[harmonic transition-state theory on rev-vdW-DF2] Ta(NH2)F3* isomerization to Ta(HF)(NH)F2* on ε-TaN(10-11) (N termination) (remark: this method missed its lab check on barriers): base-10 logarithm of the forward reaction rate constant in s⁻¹ at 200 °C = -6.5, base-10 logarithm of the forward reaction rate constant in s⁻¹ at 300 °C = -2.8, base-10 logarithm of the forward reaction rate constant in s⁻¹ at 400 °C = -0.2, log10(k_rev/s⁻¹) at 300 °C = 7.6
[scalar-relativistic LDA] an isolated pair of neutral Rb and Ba atoms, lowest electronic state found, spin-unrestricted (remark: unlike r2SCAN's): 2M_S at R = 1.5 Å = 1